Compound  Space group  System  Method  Strain perpendicular to the (0001) plane [%]
ScSiSe3  R-3  biaxially strained by +1.5% in the (0001) plane  HSE06+D3  -0.836